Computed values

| Formula | Symmetry | System | Theory | Result |
|---|---|---|---|---|
| arsenic dioxide (AsO<sub>2</sub>) | #2 | at 300 K | r2SCAN+rVV10 | phonon thermal conductivity 6.2 W m⁻¹ K⁻¹; phonon thermal conductivity of the isotopically pure crystal 6.2 W m⁻¹ K⁻¹; κ<sub>L</sub> at 100 nm grain size 4.1 W m⁻¹ K⁻¹; thermal diffusivity due to phonons 2.8 mm²/s; heat capacity at constant volume (C<sub>v</sub>) 2.24 MJ/(m³ K); heat-capacity-weighted anharmonic linewidth (% of frequency) 1.6 |
| monazite-type LaAsO4 | P21/c | at 300 K | r2SCAN | κ<sub>ph</sub> ∥ a 3.0 W m⁻¹ K⁻¹; κ<sub>ph</sub> ∥ b 2.5 W m⁻¹ K⁻¹; κ<sub>L</sub> along c 2.8 W m⁻¹ K⁻¹ |